monoclinic HfO2 in P21/c, Si-Si pair (Si_Hf–Si_Hf), overall spin moment 1 μB when the defect charge is -1, 0 μB when it is -2 | r²SCAN (remark: one charge is never the lowest (negative U); the host also self-traps holes; such energies were too low in their lab check) | vertical emission energy if radiative (hole capture at charge -2): 2.85 eV
cubic diamond (C), substitutional Co atom (Co_C), overall spin moment 0 μB when the defect charge is +1, 1 μB when it is 0 | HSE06 (remark: such energies were too low in their lab check) | vertical emission energy if radiative (electron capture at charge +1): 3.17 eV | vertical photoionization energy (electron release from charge 0): 3.69 eV | vertical emission energy if radiative (hole capture at charge 0): 1.60 eV | vertical photoionization energy (hole release from charge +1): 2.13 eV
4H-SiC in P63mc, Ge on Si's site next to a vacancy of Si, on the hexagonal site of Si and the hexagonal site of Si, net spin 2 μB at charge 0 and 3 μB at charge -1, in a metastable form at charge 0 | HSE06 (remark: the same atoms are lower as another defect; may be a broken-symmetry spin state; the pair isn't bound at some charges; such energies were too low in their lab check) | vertical emission energy if radiative (electron capture at charge 0): 1.64 eV | vertical photoionization energy (electron release from charge -1): 2.11 eV | vertical emission energy if radiative (hole capture at charge -1): 1.03 eV | vertical photoionization energy (hole release from charge 0): 1.50 eV
GaAs (gallium arsenide), Ru interstitial (Ru_i), overall spin moment 1 μB when the defect charge is +1, 2 μB when it is 0 | r²SCAN (remark: such energies were too low in their lab check) | vertical emission energy if radiative (electron capture at charge +1): 0.44 eV | vertical photoionization energy (electron release from charge 0): 0.74 eV | vertical emission energy if radiative (hole capture at charge 0): 0.22 eV | vertical photoionization energy (hole release from charge +1): 0.52 eV
A-La2O3, Sn-on-La substitution (Sn_La), overall spin moment 1 μB when the defect charge is -2, 0 μB when it is -3 | r²SCAN (remark: one charge is never the lowest (negative U); the same atoms are lower as another defect; the host also self-traps holes; such energies were too low in their lab check) | vertical emission energy if radiative (hole capture at charge -3): 2.71 eV
beta-Si3N4, Hf-C pair (Hf_Si–C_Si), overall spin moment 1 μB when the defect charge is -1, 0 μB when it is -2 | DD-r2SCAN (remark: it has rearranged away from the named sites; such values missed their lab check) | vertical emission energy if radiative (electron capture at charge -1): 0.56 eV | vertical photoionization energy (electron release from charge -2): 5.63 eV | vertical emission energy if radiative (hole capture at charge -2): 1.32 eV | vertical photoionization energy (hole release from charge -1): 6.39 eV
wurtzite GaN in P63mc, Li on Ga's site next to Zn on Ga's site, net spin 1 μB at charge -2 and 0 μB at charge -3 | HSE06 (remark: the pair isn't bound at some charges; such energies were too low in their lab check) | vertical emission energy if radiative (electron capture at charge -2): 0.48 eV | vertical photoionization energy (electron release from charge -3): 1.83 eV | vertical emission energy if radiative (hole capture at charge -3): 1.38 eV | vertical photoionization energy (hole release from charge -2): 2.73 eV
rutile GeO2 in P42/mnm, Zn-on-Ge substitution (Zn_Ge), overall spin moment 3 μB when the defect charge is +1, 2 μB when it is 0 | HISS (remark: such values missed their lab check) | vertical emission energy if radiative (electron capture at charge +1): 3.90 eV | vertical photoionization energy (hole release from charge +1): 1.14 eV
baddeleyite (ZrO2), Tc-on-Zr substitution (Tc_Zr), overall spin moment 2 μB when the defect charge is +1, 3 μB when it is 0 | HISS (remark: the host also self-traps holes; such values missed their lab check) | vertical emission energy if radiative (hole capture at charge 0): 0.75 eV | vertical photoionization energy (hole release from charge +1): 3.87 eV
alpha-Al2O3 in R-3c, interstitial Mo, net spin 2 μB at charge +2 and 1 μB at charge +1 | HISS (remark: such values missed their lab check) | vertical emission energy if radiative (electron capture at charge +2): 2.43 eV | vertical photoionization energy (electron release from charge +1): 4.77 eV | vertical emission energy if radiative (hole capture at charge +1): 4.67 eV | vertical photoionization energy (hole release from charge +2): 7.02 eV
InGaZnO4 (indium gallium zinc oxide) in P2/m, H-vacancy pair (H_i–V_In), cations ordered, In site, first shell of 6 O with mean distance 2.19 Å, m_tot = 1 μB at q = -1 and 0 μB at q = -2 | HSE06 (remark: such energies were too low in their lab check) | vertical emission energy if radiative (electron capture at charge -1): 0.54 eV | vertical photoionization energy (hole release from charge -1): 2.48 eV